Simulation summary

According to r2SCAN ΔSCF on r2SCAN+rVV10 geometries, a surface Si atom (bonded to 3 Si, and to Hf of the adsorbate; 0.1 Å above the adsorbate-free surface's top heavy atom) beside the adsorbed product of the step Si-H* + Hf(OMe)4 → Si-Hf(OMe)3* + MeOH on Si(100)-(2×1), with one H on each dimer atom (coverage 0.85 per nm²) (remark: its lab check passed, but had no case like this; the product may have lower forms) has a core-level Si 2p3/2 binding energy (from the vacuum level of the adsorbate-free surface, calibrated to one measured line) of 103.49 eV, a core-level Si 2p3/2 binding-energy shift (relative to the substrate's own line) of -0.36 eV, an initial-state part of the Si 2p3/2 shift (relative to the substrate's own line) of -0.43 eV and a final-state (screening) part of the Si 2p3/2 shift (relative to the substrate's own line) of 0.07 eV.
At the r2SCAN ΔSCF on r2SCAN+rVV10 geometries level, a surface Si atom (bonded to 3 O, and to N of the adsorbate; 1.3 Å below the adsorbate-free surface's top heavy atom; one of 3 alike) beside reacted Hf(NEtMe)4 (split into C6H16HfN2 (on O and Si) and 2 × C3H8N (on Si)) on dried amorphous SiO2, with strained, exposed Si and 1.4 free OH per nm² (coverage 0.69 per nm²) (remark: its lab check passed, but had no case like this; one small patch, and a learned potential made the glass; the surface is metastable, as it has a lower form; other products may be lower) shows a core-level Si 2p3/2 binding energy (from the vacuum level of the adsorbate-free surface, calibrated to one measured line) of 107.69 eV, a core-level Si 2p3/2 binding-energy shift (relative to the substrate's own line) of -1.13 eV, an initial-state part of the Si 2p3/2 shift (relative to the substrate's own line) of -0.85 eV and a final-state (screening) part of the Si 2p3/2 shift (relative to the substrate's own line) of -0.28 eV.
According to HSE06 ΔSCF on r2SCAN+rVV10 geometries, a surface Si atom (bonded to 4 N, and to N of the adsorbate; 1.7 Å below the adsorbate-free surface's top heavy atom) beside intact adsorbed HNMe2 on amorphous Si3N4 with 4.3 NH2 and 4.3 NH per nm² (coverage 0.86 per nm²) (remark: its lab check passed, but had no case like this; one small patch, and a learned potential made the glass; the surface is metastable, as it has a lower form) has a core-level Si 2p3/2 binding energy (from the vacuum level of the adsorbate-free surface, calibrated to one measured line) of 105.46 eV and a core-level Si 2p3/2 binding-energy shift (relative to the substrate's own line) of 0.19 eV.
At the r2SCAN ΔSCF on r2SCAN+rVV10 geometries level, a surface Si atom (bonded to 3 Co and 3 Si, and to F of the adsorbate; level with the adsorbate-free surface's top heavy atom) beside reacted SiF4 (split into F3Si (on Co) and F (on Si)) on clean CoSi<sub>2</sub>(111) with the surface stacking sequence Si/Co/Si (surface coverage 0.91 nm⁻²) (remark: its lab check passed, but had no case like this; other products may be lower) shows a core-level Si 2p3/2 binding energy (from the Fermi level, calibrated to one measured line) of 99.80 eV, a core-level Si 2p3/2 binding-energy shift (relative to the substrate's own line) of 0.41 eV, an initial-state part of the Si 2p3/2 shift (relative to the substrate's own line) of 0.25 eV and a final-state (screening) part of the Si 2p3/2 shift (relative to the substrate's own line) of 0.16 eV.
At the r2SCAN ΔSCF on r2SCAN+rVV10 geometries level, a Si atom (in SiH3; bonded to 3 H, and to 2 Ni and Si of the surface) of reacted SiH3Cl (split into SiH3 (on Ni and Si) and Cl (on Si)) on bare Pnma-NiSi(010) (shortest cell edge along b) (surface coverage 0.89 nm⁻²) (remark: its lab check passed, but had no case like this; the thin slab distorts; the surface is metastable, as it has a lower form; other products may be lower) shows a core-level Si 2p3/2 binding energy (from the Fermi level, calibrated to one measured line) of 100.11 eV, a core-level Si 2p3/2 binding-energy shift (relative to the substrate's own line) of 0.54 eV, an initial-state part of the Si 2p3/2 shift (relative to the substrate's own line) of 0.13 eV and a final-state (screening) part of the Si 2p3/2 shift (relative to the substrate's own line) of 0.41 eV.
At the PBEsol ΔSCF on r2SCAN+rVV10 geometries level, a surface Si atom (bonded to 3 Si and Ge, and to Al of the adsorbate; 1.8 Å below the adsorbate-free surface's top heavy atom) beside reacted AlMe3 (split into C2H6Al (on Ge and Si) and CH3 (on Si)) on (100)-oriented Si<sub>0.5</sub>Ge<sub>0.5</sub> with a bare surface (tilted dimers, p(2×2) superstructure) (surface coverage 0.82 nm⁻²) (remark: its lab check passed, but had no case like this; one random arrangement of the alloy; other products may be lower) shows a core-level Si 2p3/2 binding energy (from the vacuum level of the adsorbate-free surface, calibrated to one measured line) of 104.41 eV and a core-level Si 2p3/2 binding-energy shift (relative to the substrate's own line) of 0.12 eV.